Calculated properties

compound, symmetry, system, functional, result
ordered MnSe0.75Te0.25, "Amm2, no. 38", "atomically thin sheet, 1 ML", PBE+D3(BJ), cleavage energy E_cl 0.5 J m⁻²
AuCuSn2(001) surface, "Pnnm, no. 58", d_slab = 4.4 Å, PBE, calculated band gap E_g 0.0 eV